{"formula": "orthorhombic cadmium arsenide (CdAs)", "sg": "Pbca", "xc": "r2SCAN", "magnetic moment [μ_B/atom]": 0.0}
{"formula": "orthorhombic erbium titanium sulfide (Er2TiS5)", "sg": "Pnma", "xc": "r2SCAN+rVV10", "remark": "4f moments left out", "magnetic moment [μ_B/atom]": 0.0}
{"formula": "monoclinic bismuth gold scandium oxide (BiAuSc2O6)", "sg": "Cm", "xc": "r2SCAN+rVV10", "magnetic moment [μ_B/atom]": 0.0}
{"formula": "ZrGeO4", "sg": "I41/a", "xc": "HSE06", "magnetic moment [μ_B/atom]": 0.0}
{"formula": "tetragonal vanadium cobalt hydride (VCo4H5)", "sg": "I4/m", "xc": "r2SCAN", "magnetic moment [μ_B/atom]": 0.2}
{"formula": "La2Cu3O6", "sg": "Cmm2", "xc": "r2SCAN+U+rVV10", "magnetic moment [μ_B/atom]": 0.0}
{"formula": "hexagonal zinc nickel oxide (ZnNi3O4)", "sg": "P63/mmc", "xc": "r2SCAN+U", "magnetic moment [μ_B/atom]": 0.0}
{"formula": "Sc3MgFeCo", "sg": "R3m", "xc": "r2SCAN", "magnetic moment [μ_B/atom]": 0.3}
{"formula": "hexagonal manganese iron phosphide (MnFe8P)", "sg": "P63/mmc", "xc": "r2SCAN", "magnetic moment [μ_B/atom]": 2.3}
{"formula": "HfPd6Ga", "sg": "P4/mmm", "xc": "r2SCAN", "magnetic moment [μ_B/atom]": 0.0}
{"formula": "hexagonal beryllium tungsten nitride (BeWN2)", "sg": "P63mc", "xc": "r2SCAN", "magnetic moment [μ_B/atom]": 0.0}
{"formula": "SnSiO4", "sg": "Pbcn", "xc": "r2SCAN", "magnetic moment [μ_B/atom]": 0.0}
{"formula": "WAlCN", "sg": "Pnnm", "xc": "r2SCAN", "magnetic moment [μ_B/atom]": 0.0}
{"formula": "monoclinic copper germanium sulphide", "sg": "Cc", "xc": "r2SCAN", "magnetic moment [μ_B/atom]": 0.0}
{"formula": "Cu3SF", "sg": "P-62c", "xc": "r2SCAN+rVV10", "magnetic moment [μ_B/atom]": 0.0}
{"formula": "orthorhombic Mn-Ru compound MnRu2", "sg": "Cmcm", "xc": "r2SCAN", "magnetic moment [μ_B/atom]": 0.0}